formula  symmetry  system  theory  remark  ΔE_f [eV]
Fe1 Hg1 Pt2  No. 123  neutral Pt vacancy (VPt), 32-atom cell, μ_i = μ_i(pure element)  DFT-PBE  -  1.37
Na2SeO3  P321  neutral Na vacancy (site 1 of 3), 36-atom cell, from the pure elements  DFT-PBEsol  -  3.78
spinel cadmium chromium selenide  -  neutral Cd vacancy (VCd), 28-atom cell, μ_i = μ_i(pure element)  DFT-PBEsol  -  1.60
Nb1 O10 Ta3  No. 6  neutral O vacancy (VO) (site 8 of 10), 28-atom cell, μ_i = μ_i(pure element)  DFT-PBEsol  doubtful: it includes the strain energy of another functional's geometry  6.02